First-principles data

At the OFR2 level, Ba2ScZrO6 (Fm-3m) shows a ΔHf of -3.19 eV/atom. According to DFT-PBEsol, In3SbSe2 (No. 139) has a ΔHf of -0.33 eV/atom. According to MACE-MPA-0 (machine-learned potential), BaSrZnAsSb (Pm) has a ΔHf of -0.88 eV/atom. According to optB86b-vdW, YLi4Ag (F-43m) has a ΔHf of 0.02 eV/atom. According to PET-MAD-S 1.6 (machine-learned potential), ordered BeCd0.5Zn0.5SeS (No. 5) has a ΔHf of -0.93 eV/atom. At the PET-OMAD-S (machine-learned potential) level, Sc4Se3S (Pm-3m) shows a ΔHf of -1.77 eV/atom. According to DFT-PBEsol, MgSc2Cd (Fm-3m) has a ΔHf of -0.19 eV/atom. At the SOGGA level, Sc6ZnHg2Al3 (Cmmm) shows a ΔHf of -0.47 eV/atom. According to DFT (r2SCAN), Au5AgZn (No. 123) has a ΔHf of -0.08 eV/atom. According to r2SCAN+SOC, Ag5BiF8 (No. 12) (remark: doubtful: it includes the strain energy of another functional's geometry) has a ΔHf of -1.46 eV/atom. At the r2SCAN-L level, MgLa2InN (No. 123) shows a ΔHf of -0.84 eV/atom. According to hybrid DFT (HSE06), TiZn2Si (No. 123) has a ΔHf of -0.32 eV/atom. According to DFT (LDA), TiAg2In (No. 99) has a ΔHf of -0.07 eV/atom. According to AM05, In2Au4SbBi (Fmmm) (remark: doubtful: it includes the strain energy of another functional's geometry) has a ΔHf of -0.06 eV/atom. According to SevenNet-l3i5 (machine-learned potential), YHfIr2 (No. 123) has a ΔHf of -0.94 eV/atom. According to PET-MAD-S 1.6 (machine-learned potential), Ag2MgGeTe4 (No. 82) has a ΔHf of -0.34 eV/atom.